AgNCO (space group Cm) was studied in rev-vdW-DF2, where its ΔE relative to the Cmcm configuration equals 27.04 meV per atom.
Within MS1, Ge1 Hf2 Si1 V2 (space group Cmmm, orthorhombic) (remark: doubtful: it includes the strain energy of another functional's geometry) is found to have a ΔE relative to the Cmcm configuration of -0.964 meV per atom.